DFT results

## Sc2Te3 (space group Fddd), temperature: 600, bands: hse06, carriers: holes, doping: 19
strained cells' stresses (r2SCAN) results
longitudinal modulus used as AMSET input: 74 GPa